Q: What does r²SCAN give for ZnBeSe₂ (Pmc2₁, No. 26)?
A: The 11 component of the elastic stiffness tensor in Voigt notation is 125 GPa, the 12 component of the elastic stiffness tensor in Voigt notation is 47.9 GPa, the 13 component of the elastic stiffness tensor in Voigt notation is 33.4 GPa, the 22 component of the elastic stiffness tensor in Voigt notation is 131 GPa, the 23 component of the elastic stiffness tensor in Voigt notation is 36.2 GPa and the 33 component of the elastic stiffness tensor in Voigt notation is 154 GPa.

Task: estimate the r²SCAN result for ScMgRhGa (F4̄3m, No. 216).
Answer: formation energy from the elements -0.6 eV per atom

Task: estimate the HSE result for C₅H₃AgBrNO₃S (C2/c, No. 15).
Answer: calculated smallest direct band-gap energy E_g,dir 3.98 eV and calculated electronic band gap E_g with SOC included 3.78 eV

Task: estimate the r²SCAN result for Rh₃ZnGa₂ (P4/mmm, No. 123).
Answer: worst-axis resistivity scaling figure of merit ρ_0 × λ 19.8 ×10⁻¹⁶ Ω m²

Q: What does r²SCAN give for ZnGa3Al4 (Pmna)?
A: The ⟨ε_2^inter⟩ (800–2500 nm) is 85.

Task: estimate the r2SCAN+rVV10 result for Cs₂Ce₂CdS₆ (C2/m, No. 12).
Answer: atomic volume 31 A^3/atom

Task: estimate the r2SCAN+rVV10 result for Ba2Pd6BiSb (C2/m).
Answer: occupation n_5p per Ba atom 6.0, mean energy of the filled barium 5p states measured from the Fermi level -13.64 eV, occupation n_4d per Pd atom 9.5, mean energy of the filled palladium 4d states measured from the Fermi level -2.78 eV, occupation n_6s per Bi atom 1.7 and mean energy of the filled bismuth 6s states measured from the Fermi level -11.61 eV

Task: estimate the r²SCAN result for Ta₄W₂Mo₃ (P3̄m1, No. 164).
Answer: atomic volume 17 A^3/atom

Task: estimate the r2SCAN shifted to the HSE06 gap result for ordered LaOI₀.₅Cl₀.₅ (P4mm, No. 99).
Answer: refractive index n (λ → ∞) 2.03, ε_inf 4.12, index of refraction at 589 nm 2.07, long-wavelength Δn 0.046, Δn at 589 nm 0.048 and Abbe number 33

Task: estimate the r²SCAN result for LaMg₃Ni (P2₁/m, No. 11).
Answer: B_0 46 GPa

Q: What does r²SCAN give for Sc2Ga3Sn3 (Pmmm)?
A: The mean atoms-in-molecules (AIM) basin volume for Sc is 12.5 Å³, the mean atoms-in-molecules (AIM) basin volume for Ga is 21.1 Å³ and the mean atoms-in-molecules (AIM) basin volume for Sn is 26.0 Å³.

Task: estimate the r2SCAN+rVV10 shifted to the HSE06 gap result for Cs₄AsBr (C2/c, No. 15).
Answer: calculated blueshift of the absorption onset from the bandgap 0.26 eV, direct absorption edge (α = 10 μm⁻¹) 1.23 eV and ideal solar cell efficiency for a 0.5 μm thick absorber with direct absorption only 9.9 %